First-principles data

With PBEsol, we obtain for the (110) surface of Ca5Zn4Ge [P4/mmm] (7.6 Å film) an E_surf of 0.76 J/m².